{"formula": "vanadium(V) sulfide", "sg": "C2/m", "xc": "GGA-PBEsol", "energy of formation [eV/atom]": -0.73}
{"formula": "cubic perovskite CsCaBr3", "sg": "Pm-3m", "xc": "r²SCAN", "volume [Å³/atom]": 37.2}
{"formula": "ordered Sn₀.₅Ge₀.₅I₂", "sg": "P2/c", "xc": "rev-vdW-DF2", "net moment [μB/atom]": 0.00}
{"formula": "Na₂SrHgSb₂", "sg": "Pmn2₁", "xc": "HSE06", "calculated least direct gap [eV]": 0.55}